[r2SCAN with semicore states] amorphous InGaZnO_x (In/Ga/Zn molar ratio 3/1/1), O atom (bonded to 1 In, 1 Ga and 1 Zn at 1.86 to 2.19 Å), defect-free quenched configuration #8 (remark: such values missed their lab check; a learned potential made the glass): ¹⁷O quadrupolar coupling constant C_Q = 4.98 MHz